Computed values

amorphous oxide with a metal composition of In:Ga:Zn = 1:1:2, O atom (neighbours Zn at 1.94 Å (which has 4 O), Zn at 2.10 Å (5 O), In at 2.18 Å (5 O), In at 2.30 Å (6 O)), defect-free, melt-quenched sample 3; LAK ΔSCF on r²SCAN geometries (remark: not checked against measurements; a learned potential made the glass); O 1s XPS binding energy shift vs. the mean over O atoms in the defect-free film -0.13 eV
CH2C(C)C(CH3)CO(a) → CHC(C)C(CH3)CO(a) + H(a) on the Ru(10-15) facet; RPBE//rev-vdW-DF2 (remark: not checked against measurements); surface reaction energy ΔE, each adsorbate in its own cell -0.07 eV
In DB (neighbors: 2 P, 1 O) near the HfO2/InP(001) interface (In-terminated InP), 0.9 Å into the InP from interface 2, the lower cation-terminated (001) face of InP against HfO2, total charge 0, reaction: In• + H2 → In-H + H; LC-ωPBE (remark: one path at one site in one model; the dangling bond's spin starts on another atom; the released atom ends up bonded, not free; not checked against measurements); EIS − E(DB⁰) − E(H2, gas) 0.05 eV; transition-state energy relative to the isolated neutral dangling bond and gas-phase H2 2.02 eV; final-state energy on the reaction path, measured from the unreacted neutral dangling bond and isolated H2 0.91 eV; reaction energy from isolated reactants to isolated products 1.68 eV
the third intermediate in the aqueous cleavage of the Si-O bond of Si(OSiH3)F2-OSiH3 (a cluster model of SiO2) by HF, 6 further explicit waters, etchant at 1 mol/L, associative path; at this point: adduct; B3LYP-D4/C-PCM; length of the Si–O bond to the leaving group 1.903 Å
P42/nmc-phase ZrO2 whose cation sites are 6.25% Li and whose O sites are 4.69% vacant, the vacancies compensating the dopant, zero external stress, random alloy modelled by one Zr30Li2O61 SQS; DFT-LDA (remark: not checked against measurements; the tetragonal cell has distorted in this method); calculated bandgap energy (counting any defect levels) 3.80 eV
bare (111)-oriented iridium surface, surface Ir atom (bonded to H and 9 Ir, and to Si of the adsorbate; 0.1 Å above the adsorbate-free surface's top heavy atom; one of 2 alike) beside reacted SiH2Cl2 (split into Cl2Si (on Ir) and 2 × H (on Ir)), adsorbate coverage of 0.98 per nm²; r²SCAN on r²SCAN+rVV10 geometries (remark: other products may be lower); ground-state Bader charge of Ir -0.50 e; Ir Bader charge (core-hole state, incl. hole charge) -0.60 e
monoclinic (P21/c) Hf0.5Zr0.5O2 with uncompensated vacancies on 1.56% of the O sites, clamped to the polar phase's (001) plane at -2% biaxial strain, in its own lowest orientation, one quasi-random Hf16Zr16O63 cell; DFT-LDA (remark: not checked against measurements); average clamped static dielectric constant 17.7; zero-frequency out-of-plane permittivity, strain-clamped, with the long axis along the film normal and an in-plane twofold axis 14.9; ε∞ (mean) 5.39; lowest principal low-frequency permittivity at constant strain, electronic plus ionic 14.7; intermediate principal value of the clamped static dielectric tensor 18.5; highest principal static k value at fixed strain 20.0
Si(001)-(2×1) surface terminated with hydrogen except at the reaction site, gain peak (mostly the Sb-H stretch of SbH2 bonded to Ge) in the infrared difference spectrum (after less before, reacting groups only, field normal to the surface, 20 cm-1 line width) of the step SbH3(g) → SbH2* + H* (at the two atoms of one dimer (bare Ge and bare Ge)), supercell cross-section 2.4 nm²; r²SCAN+rVV10 (remark: not checked against measurements; this method's intensities are noisy on Si and Ge, and weak ones by twofold or more; the product may have lower forms); gain in integrated IR intensity per cell, taken as that of one line of matching height 11 km/mol